| crystal | space group | functional | density of states within about 0.2 eV of the Fermi energy [states/eV per atom] |
|---|---|---|---|
| ZrMn2P2 | I4/mmm | GGA-PBEsol | 0.809 |
| Hf2Mo3N4 | P-3m1 | r2SCAN-L | 0.458 |